Computed values

vdW-DF-cx gives cubic intermetallic MnIr$_3$(111) surface in #221 (film thickness 6.5 Å) (remark: doubtful: it includes the strain energy of another functional's geometry) a surface energy σ of 3.27 J/m2.

MS1 gives the (010) surface of monoclinic copper zinc gallium selenide (CuZnGaSe$_3$) in #8 (film thickness 5.9 Å) (remark: doubtful: it includes the strain energy of another functional's geometry) a surface energy σ of 0.36 J/m2.

BLYP predicts that tetragonal intermetallic YTi$_2$Ru$_3$(110) surface in #123 (film thickness 6.6 Å) (remark: doubtful: it includes the strain energy of another functional's geometry) has a surface energy σ of 1.55 J/m2.

r²SCAN predicts that the (110) surface of MnCoGa in I4mm (6.3 Å film) (remark: doubtful) has a surface energy σ of 1.57 J/m2.

HISS gives orthorhombic intermetallic LaAgZn$_2$(100) surface in #62 (film thickness 10.5 Å) (remark: doubtful: it includes the strain energy of another functional's geometry) a surface energy σ of 1.04 J/m2.

HISS gives the (001) surface of orthorhombic zirconium germanide (ZrGe$_3$) in #63 (film thickness 9.6 Å) (remark: doubtful: it includes the strain energy of another functional's geometry) a surface energy σ of 1.17 J/m2.

EAM (force field) gives MoSi2-type Au$_2$Al(101) surface (film thickness 12.4 Å) a surface energy σ of 1.11 J/m2.

MACE-MPA-0 (machine-learned potential) predicts that tetragonal intermetallic Ru$_4$FeGa$_5$(110) surface in #123 (film thickness 6.3 Å) has a surface energy σ of 1.54 J/m2.

r²SCAN predicts that the (10-10) surface of Ti6MnP2 in P-62m (17.6 Å film) (remark: doubtful: the reference from which the result counts may be unsound) has a surface energy σ of 1.66 J/m2.

SevenNet-l3i5 (machine-learned potential) gives the (100) surface of orthorhombic magnesium zinc oxide (Mg$_2$ZnO$_3$) in #36 (film thickness 9.8 Å) a surface energy σ of 1.30 J/m2.

PBEsol predicts that tetragonal intermetallic IrNiCu$_4$(110) surface in #123 (film thickness 9.2 Å) has a surface energy σ of 2.27 J/m2.

HSE06 gives orthorhombic intermetallic TaPt$_5$(010) surface in #65 (film thickness 5.9 Å) (remark: doubtful: it includes the strain energy of another functional's geometry) a surface energy σ of 1.64 J/m2.

HSE06 gives the (11-20) surface of LiVSe2 in R3m (13.4 Å film) a surface energy σ of 0.61 J/m2.

PET-OMat-S (machine-learned potential) predicts that hexagonal intermetallic BaRh$_2$In(10-10) surface in #194 (film thickness 8.0 Å) has a surface energy σ of 1.14 J/m2.

HSE06 gives the (100) surface of monoclinic manganese iron silicide (MnFeSi$_2$) in #4 (film thickness 8.9 Å) (remark: doubtful: it includes the strain energy of another functional's geometry) a surface energy σ of 1.32 J/m2.

r2SCAN+SOC predicts that the (100) surface of Zr2PtSi2Ge in Pmn21 (4.0 Å film) (remark: doubtful: it includes the strain energy of another functional's geometry) has a surface energy σ of 1.53 J/m2.

PET-OMat-S (machine-learned potential) gives monoclinic intermetallic Pt$_5$Cu$_7$(010) surface in #12 (film thickness 8.1 Å) a surface energy σ of 1.66 J/m2.

HSE06 predicts that the (001) surface of orthorhombic cesium mercury bromide (Cs$_2$HgBr) in #63 (film thickness 10.3 Å) (remark: doubtful: it includes the strain energy of another functional's geometry) has a surface energy σ of 0.14 J/m2.

PBEsol gives the (010) surface of orthorhombic scandium hafnium palladium germanide (Sc$_2$HfPd$_3$Ge$_3$) in #38 (film thickness 5.8 Å) a surface energy σ of 1.92 J/m2.

r²SCAN predicts that the (110) surface of Au2Ag8Zn in C2/m (7.8 Å film) has a surface energy σ of 1.09 J/m2.

vdW-DF3-opt1 predicts that the (100) surface of tetragonal yttrium zirconium germanide (YZrGe) in #139 (film thickness 8.2 Å) (remark: doubtful: it includes the strain energy of another functional's geometry) has a surface energy σ of 1.68 J/m2.

HSE06 predicts that the (11-20) surface of FeCo3Pd2 in P3m1 (3.9 Å film) (remark: doubtful: it includes the strain energy of another functional's geometry) has a surface energy σ of 1.62 J/m2.

PET-OMat-S (machine-learned potential) predicts that the (100) surface of tetragonal lanthanum cobalt telluride (La$_4$CoTe$_2$) in #139 (film thickness 9.7 Å) has a surface energy σ of 0.38 J/m2.

MS0 gives the (010) surface of Hf2NiP in P21/m (5.3 Å film) (remark: doubtful: it includes the strain energy of another functional's geometry) a surface energy σ of 2.27 J/m2.

r²SCAN gives orthorhombic intermetallic Ni$_3$Cu(100) surface in #44 (film thickness 6.1 Å) a surface energy σ of 2.33 J/m2.

r2SCAN+SOC gives orthorhombic intermetallic SrMgPtGa$_2$(100) surface in #44 (film thickness 6.5 Å) (remark: doubtful: it includes the strain energy of another functional's geometry) a surface energy σ of 1.01 J/m2.

HSE06 predicts that the (10-11) surface of Ca4Ag2Ga in R-3m (13.1 Å film) (remark: doubtful: it includes the strain energy of another functional's geometry) has a surface energy σ of 0.64 J/m2.

PBEsol gives orthorhombic intermetallic TiRu$_6$Al$_5$(010) surface in #65 (film thickness 19.0 Å) a surface energy σ of 2.50 J/m2.

r2SCAN+SOC gives the (10-11) surface of rhombohedral platinum palladium germanide (Pt$_2$PdGe$_4$) in #166 (film thickness 10.2 Å) (remark: doubtful: it includes the strain energy of another functional's geometry) a surface energy σ of 0.82 J/m2.

r²SCAN gives monoclinic Bi$_3$Te$_2$Se$_2$(110) surface in #12 (film thickness 4.2 Å) a surface energy σ of 0.26 J/m2.

PBEsol predicts that tetragonal intermetallic ScPd$_5$Ag$_2$(100) surface in #139 (film thickness 6.0 Å) has a surface energy σ of 1.69 J/m2.

PET-OMAD-S (machine-learned potential) predicts that tetragonal intermetallic Sc$_4$RhGa$_3$(110) surface in #123 (film thickness 4.7 Å) has a surface energy σ of 1.36 J/m2.